Within DFT-r2SCAN, CaIrPtAl2 (P4/nmm, No. 129) is found to have a mean Bader basin volume (Ca) of 13.3 Å³, a mean Bader basin volume (Ir) of 27.9 Å³, a mean Bader basin volume (Pt) of 37.1 Å³ and a mean Bader basin volume (Al) of 6.8 Å³.

Within r²SCAN+rVV10 shifted to the HSE06 gap, Fe(BC4N4)2·2H2O (I-42d) is found to have an onset of direct absorption at 1 per μm of 3.61 eV, a theoretical onset above band gap of 0.10 eV, an onset of direct absorption at 10 per μm of 4.83 eV, a direct absorption at 589 nm of 0.00 per μm and an efficiency of an ideal solar cell 0.5 μm thick by direct absorption of 0.5 %.